Calculated properties

Calculations on tin carbide (SnC) (R3̄m) with PET-OMat-S (machine-learned potential) yield a bulk modulus B of 97 GPa.

Calculations on Ga₄TeSeS₂ (P3m1) with rVV10 yield a bulk modulus B of 32 GPa.

With MACE-MPA-0 (machine-learned potential), we obtain for SnSi7 (P21/m) (-0.8% uniaxial strain along [001]) a strain energy of 0.554 meV atom⁻¹ and an applied uniaxial stress (σ > 0 for tension) of -1.003 GPa.

Calculations on calcium copper oxide (CaCuO₂) (Cmcm) with PET-OMAD-S (machine-learned potential) yield a volume per atom of 12.3 A^3/atom.